When HNMe2 adsorbed on α-cristobalite SiO2(101) with 2.4 OSiMe3 and 2.4 OH per nm² (coverage 0.61 × 10¹⁴ cm⁻², molecular state) is calculated with r2SCAN+rVV10 (remark: distant slab atoms move, so it may depend on the cell's size; one of several forms of this termination), the deformation energy of the surface is 0.44 eV, the deformation energy of the adsorbate is 0.01 eV, the interaction energy of the deformed adsorbate and surface is -1.14 eV and the nonlocal dispersion term of the adsorption energy is -0.32 eV.
We ran r2SCAN+rVV10 on AsH3/fluorinated m-HfO2(-111) (18.3 F nm⁻²) (coverage 0.76 × 10¹⁴ cm⁻², molecular state) (remark: the surface is metastable, as it has a lower form; a bond of the surface opens) and found that its deformation energy of the surface is 0.37 eV, its deformation energy of the adsorbate is 0.08 eV, its interaction energy of the deformed adsorbate and surface is -0.98 eV, its nonlocal dispersion term of the adsorption energy is -0.23 eV, its zero-point energy change on adsorption is 0.08 eV and its highest harmonic wavenumber of the adsorbate is 2287 cm-1.